Calculated properties

According to HSE06, an N vacancy near the interface of a SiO₂ layer on top of Si₃N₄ (5.0 Å into the amorphous Si3N4 from interface 2, at a site bonded to 3 Si) (remark: one site in one model; a metastable level; the glass itself may hold the carrier; this method missed its lab check) has a thermodynamic transition level ε(0/-1) relative to the valence band maximum of amorphous Si₃N₄ of 0.95 eV, a CTL (0/-1) depth below the a-Si₃N₄ CBM of 3.50 eV, a thermodynamic transition level ε(0/-1) relative to the valence band maximum of amorphous SiO₂ of 3.28 eV and a CTL (0/-1) depth below the a-SiO₂ CBM of 4.19 eV.